Simulation summary

Task: estimate the r2SCAN on HSE06 geometries result for Al on Ti's site next to a vacancy of O in rutile TiO2 (space group P42/mnm) (charge 0, spin 1/2, about C1 symmetry, nucleus: O with 1 Al at 1.76 Å and 2 Ti at 1.84 to 2.01 Å, 2.01 Å from the atom with the most spin).
Answer: nuclear quadrupole coupling constant of ¹⁷O 1.29 MHz and integrated spin magnetization in the atom's Voronoi volume 0.008 electrons